Computed values

* amorphous Sn10Te75Se15: r2SCAN with HSE06's shift (remark: a learned potential made the glass; this method failed a lab check: Tauc gap, between like materials) theoretical Tauc bandgap Eg 0.504 eV
* amorphous Si0.95Zr0.05O1.333N0.444: r2SCAN with HSE06's shift (remark: a learned potential made the glass) theoretical Tauc bandgap Eg 4.88 eV, refractive index at 633 nm 1.624
* amorphous 60La2O3-40Nb2O5 (mol%): r2SCAN with HSE06's shift (remark: a learned potential made the glass) theoretical Tauc bandgap Eg 4.71 eV, refractive index at 633 nm 2.078
* amorphous 72.2TiO2-11.1Bi2O3-16.7PbO (mol%): r2SCAN with HSE06's shift (remark: a learned potential made the glass) theoretical Tauc bandgap Eg 3.66 eV, refractive index at 633 nm 2.387
* amorphous Si0.94B0.06O1.09N0.587: r2SCAN with HSE06's shift (remark: a learned potential made the glass) theoretical Tauc bandgap Eg 5.34 eV, refractive index at 633 nm 1.650
* amorphous 33.3La2O3-66.7PbO (mol%): r2SCAN with HSE06's shift (remark: a learned potential made the glass) theoretical Tauc bandgap Eg 2.56 eV, refractive index at 633 nm 2.291
* amorphous Si0.91Al0.09O0.602N0.902: r2SCAN with HSE06's shift (remark: a learned potential made the glass) theoretical Tauc bandgap Eg 5.08 eV, refractive index at 633 nm 1.851
* amorphous Ge50Te50: r2SCAN with HSE06's shift (remark: a learned potential made the glass; this method failed a lab check: Tauc gap, between like materials) theoretical Tauc bandgap Eg 0.408 eV